First-principles data

HSE06 gives the (1 0 0) surface of Na₂SrCoO₄ in I4̄ (slab thickness = 5.7 Å) a maximum spin magnetic moment on a single atom of 2.141 μB.
PBEsol gives Ta_Ti (next to 8 Fe) in Ti₄Fe₃Ni in Pmmm (site fraction 1/16) a substitutional energy of 0.54 eV.